Calculated properties

We ran DFT (r2SCAN) on a neutral Vac_Au center in ordered Rb0.5K1.5AuSb in Pm (32-site supercell, all Δμ = 0 relative to the elemental phases) (remark: doubtful: it includes the strain energy of another functional's geometry) and found that its formation energy is 1.28 eV.

When a Si_Ge center in Sc4Ir7Ge6 in Im-3m (substituted fraction x = 1/12) is calculated with vdW-DF-cx (remark: doubtful: it includes the strain energy of another functional's geometry), the substitution energy is -0.70 eV.

We ran DFT (PBEsol) on AuSn2Bi in R3m and found that its volume is 26.7 Å³/atom.

We ran r2SCAN+rVV10 on a neutral Pt_i center in TiPt3Si6 in P3m1 (30-site supercell) and found that its density of states within about 0.4 eV of the Fermi level is 0.321 states/eV per atom.

When Sc5Al3(110) in P4/mmm (d_slab = 8.8 Å) is calculated with DFT (r2SCAN), the density of states within about 0.2 eV of the Fermi level is 1.112 states/eV per atom.

When WPt3Ni(110) in C2/c (d_slab = 8.4 Å) is calculated with DFT (r2SCAN), the surface energy is 2.28 J/m2.

When VCr7 in Cmmm is calculated with hybrid DFT (HSE06), the calculated band gap is 0.00 eV.

We ran DFT (PBEsol) on Ba2NF(10-10) in R-3m (d_slab = 3.4 Å) and found that its ionization potential is 1.68 eV.

When a neutral Ag_Y center (site 1 of 2) in NaY2AgSe4 in P2/m (32-site supercell, all Δμ = 0 relative to the elemental phases) is calculated with DFT (r2SCAN), the formation energy is 6.17 eV.

We ran HSE06+D3(BJ) on a Lu_Te center (site 3 of 3) in monoclinic As2Te3 (substituted fraction x = 1/18) and found that its calculated widest gap near the Fermi level is 0.740 eV and its calculated gap between filled and empty levels is 0.000 eV. As measured, undoped As2Te3 (C2/m) has a band gap of 1.0 eV (298 K).

When ScNi2Cu4 in I4/mmm is calculated with mBEEF, the density of states within about 0.4 eV of the Fermi level is 0.623 states/eV per atom.

We ran r2SCAN+D3(BJ) on a neutral Vac_N center (6-fold site) in Zr5TaC2N4 in P-6m2 (48-site supercell) and found that its density of states within about 0.4 eV of the Fermi level is 0.253 states/eV per atom.

When a Nb_U center in UO3 in P212121 (substituted fraction x = 1/8) is calculated with DFT (r2SCAN), the net spin moment of the cell is 1 μB and the largest spin moment on one atom is 0.759 μB.

We ran DFT (r2SCAN) on SrAg4 in I4/mmm and found that its calculated band gap is 0.00 eV.

When Sr4MoVO8 in Cmmm is calculated with optPBE-vdW, the density of states within about 0.4 eV of the Fermi level is 0.304 states/eV per atom, the spin polarisation near the Fermi level is 42.32 % and the largest spin moment on one atom is 1.222 μB.

We ran DFT (PBEsol) on the (110) surface of Ba2EuReO6 in Fm-3m (6.0 Å film) (remark: not the ground state) and found that its magnetic moment is 0.80 μB/atom.